First-principles data

| formula | space group | case | method | remark | result |
|---|---|---|---|---|---|
| Cd<sub>2</sub>Zn<sub>3</sub>S<sub>4</sub>Se(11-20) surface | R3m, rhombohedral | 6.0 Å film | PET-OMat-S+D3(BJ) (machine-learned potential) | - | surface energy γ 0.6 J m⁻² |
| In<sub>6</sub>AsP<sub>2</sub>Sb<sub>3</sub>(10-10) surface | P31m, trigonal | 20.1 Å film | B3LYP+D4 | doubtful: the step to a band edge, which was taken from another method's bands, may not hold here | calculated smallest direct gap 0.760 eV |